We ran DFT-PBEsol on TiMoC (P3m1) (+0.5% uniaxial strain along [0001]) and found that its strain averaged over the two transverse directions is -0.103 %.
When ordered Sc0.75In0.25N (R-3m, #166) (uniaxially strained by -1.5% along [0001]) is calculated with DFT-PBEsol, the strain averaged over the two transverse directions is 0.306 %.
When 1T-SnSe2 (P-3m1) (+1.5% uniaxial strain along [1-100]) is calculated with PBE+D3(BJ), the strain averaged over the two transverse directions is -0.497 %.
When HfNb2Mo3N6 (P3m1, #156) (uniaxially strained by +1.5% along [1-100]) is calculated with DFT-r2SCAN, the strain averaged over the two transverse directions is -0.403 %.
When PdAu (R-3m, #166) (uniaxially strained by +2.4% along [1-100]) is calculated with DFT-PBE, the strain averaged over the two transverse directions is -0.889 %.
When ordered In0.5Al0.5P (P-4m2, #115) (uniaxially strained by +1% along [110]) is calculated with DFT-PBE, the strain averaged over the two transverse directions is -0.336 %.
When WC-type MoC (uniaxially strained by -1% along [0001]) is calculated with DFT-PBE, the strain averaged over the two transverse directions is 0.206 %.
We ran DFT (LDA) on ZrN (P63/mmc, #194) (uniaxially strained by -0.75% along [11-20]) and found that its strain averaged over the two transverse directions is 0.169 %.
We ran rev-vdW-DF2 on Ge2VSbTe5 (P3m1, #156) (uniaxially strained by +0.5% along [11-20]) and found that its strain averaged over the two transverse directions is -0.148 %.
When 1T-HfSe2 (P-3m1) (-0.8% uniaxial strain along [11-20]) is calculated with PBE+D3(BJ), the strain averaged over the two transverse directions is 0.138 %.
When TiTa3NbC5 (R3m, #160) (uniaxially strained by -1% along [0001]) is calculated with DFT-PBEsol, the strain averaged over the two transverse directions is 0.262 %.
When MnFeNi (I4mm, #107) (uniaxially strained by +1.5% along [001]) is calculated with DFT-PBE (remark: not the ground state), the strain averaged over the two transverse directions is -0.421 %.
We ran DFT-r2SCAN on TiMoC2 (R-3m, #166) (uniaxially strained by -1.2% along [0001]) and found that its strain averaged over the two transverse directions is 0.283 %.
We ran DFT-PBE on α-cristobalite SiO2 (P41212, #92) (uniaxially strained by +1% along [110]) and found that its strain averaged over the two transverse directions is 0.055 %.
When wurtzite CdTe (P63mc) (+1.5% uniaxial strain along [1-100]) is calculated with DFT-PBEsol, the strain averaged over the two transverse directions is -0.505 %.
We ran PBE+D3(BJ) on Sn3SSe5 (P3m1) (-4.5% uniaxial strain along [0001]) and found that its strain averaged over the two transverse directions is 0.754 %.